According to WC, NaCl-type lanthanum arsenide (at 3 GPa) (remark: doubtful) has a DOS within ~0.2 eV of EF of 0.126 states/eV per atom. According to GGA-PBE, tetragonal Fe₂ZrSi₂ (I4/mmm) has a DOS within ~0.2 eV of EF of 0.756 states/eV per atom. According to LDA (VWN), cubic NiS (nickel monosulfide) (Fm-3m) has a DOS within ~0.2 eV of EF of 0.657 states/eV per atom and a mean carrier speed at the Fermi energy of 7.076 10⁵ m/s. At the GGA-PBE level, orthorhombic Si₃CGe₂ (Imm2) (+4.5% biaxial strain in the (001) plane) shows a DOS within ~0.2 eV of EF of 0.082 states/eV per atom.